First-principles data

crystal, symmetry, functional, atomic volume [Å3/atom]
Sr7CaRu4Ga4, R3m, HSE03, 32.5